Compound & Symmetry & Method & Result \\
\hline
trigonal Ba$_{2}$NiC$_{2}$ & P-3m1 & DFT-r2SCAN & site magnetic moment (max.) 0.15 μ_B; magnetization 0.12 T; magnitude of the spin polarization at the Fermi level 15 % \\
LuB2O4F & Amm2 & DFT-r2SCAN & formation energy per atom -3.11 eV/atom \\